- rhombohedral Ag₆AsPS₆ (space group R3): SCAN (remark: doubtful: it includes the strain energy of another functional's geometry) energy of mixing from Ag3AsS3 and Ag3PS3 in the R3c structure 0.793 meV/atom